{"compound": "rhombohedral cadmium monosulfide", "space_group": "R3m", "observed": "CdS (P63mc): band gap 2.42 eV (bulk)", "method": "HSE", "theoretical minimum direct band gap [eV]": 2.135}
{"compound": "monoclinic In2Ga4Te3Se3", "space_group": "Cm", "method": "rMS-RPBEl", "theoretical minimum direct band gap [eV]": 1.083}
{"compound": "rhombohedral BeZn3S2Se2", "space_group": "R3m", "system": "(11-20) surface, 3.8 Å film", "method": "GGA-PBEsol", "theoretical minimum direct band gap [eV]": 2.980}
{"compound": "BeTl2GeTe4", "space_group": "I-42m", "system": "(001) surface, 6.5 Å film", "method": "HSEsol", "theoretical minimum direct band gap [eV]": 0.864}
{"compound": "tetragonal RbIF", "space_group": "I4/mmm", "system": "(101) surface, 8.1 Å film", "method": "HSE", "theoretical minimum direct band gap [eV]": 2.577}
{"compound": "trigonal SnZnSSe", "space_group": "P3m1", "system": "2D sheet, 2 layers", "method": "TASK", "theoretical minimum direct band gap [eV]": 2.479}
{"compound": "CdI2-type calcium diiodide", "space_group": "P-3m1", "system": "2D sheet, 4 layers", "method": "HSE12", "theoretical minimum direct band gap [eV]": 5.648}
{"compound": "tetragonal ordered PbSe0.8Te0.2", "space_group": "I4/mmm", "system": "(001) surface, 15.4 Å film", "method": "HISS", "theoretical minimum direct band gap [eV]": 0.846}
{"compound": "rhombohedral AcFBrI", "space_group": "R3m", "system": "2D sheet, 3 layers", "method": "TASK", "theoretical minimum direct band gap [eV]": 5.021}
{"compound": "monoclinic YAgS2", "space_group": "P2/m", "method": "HISS", "theoretical minimum direct band gap [eV]": 3.500}
{"compound": "tetragonal germanium ditelluride", "space_group": "I-42d", "method": "HSE", "theoretical minimum direct band gap [eV]": 0.820}
{"compound": "rhombohedral Al2NP", "space_group": "R3m", "system": "(11-20) surface, 5.2 Å film", "method": "HSE", "theoretical minimum direct band gap [eV]": 1.703}